First-principles data

Mo (Im-3m), B-F pair (interstitial B and F off-centre on a vacant Mo site), 108-site supercell, 2.26 Å apart, sharing no host neighbours, B beside 5 Mo, F beside 5 Mo / RPBE on rescaled r2SCAN geometries (remark: not checked against measurements; may include binding to the vacancy beside F; the interaction reaches far, so further shells and periodic images may matter) / pair binding energy (positive when binding is favorable): 1.709 eV
RuAl (ruthenium monoaluminide) (Pm-3m, no. 221), interstitial H paired with interstitial O, CsCl prototype, 108-site cell, d = 2.42 Å, non-overlapping host neighbour shells, H neighbours: 2 Ru + 2 Al, O neighbours: 2 Al + 2 Ru / RPBE on rescaled r2SCAN geometries (remark: not checked against measurements) / pair binding energy (positive when binding is favorable): -0.196 eV
one Ta adatom on free-standing monolayer 1H-MoS2 with two S vacancies, one per face at the closest possible separation, under 2% biaxial tensile strain / r2SCAN+rVV10 (remark: this method missed its lab check) / binding energy at the most stable site, relative to the free atom (positive = bound): 6.93 eV / penetration transition-state energy vs. free atom: -4.33 eV / most favourable site energy per Ta atom relative to bulk Ta: 1.38 eV / transition-state energy for passing through the sheet, relative to bulk Ta: 3.98 eV / ΔE_min (ref. adatom on pristine sheet): -3.47 eV / energy relative to an adatom on the pristine sheet at the transition state for passing through: -0.87 eV
Al (Fm-3m), Cu-B pair (Cu on Al's site and interstitial B), 108-site supercell, 2.11 Å apart, sharing no host neighbours, B beside 5 Al / PBEsol on rescaled r2SCAN geometries (remark: not checked against measurements; may not be converged with the k-mesh) / pair binding energy (positive when binding is favorable): 0.023 eV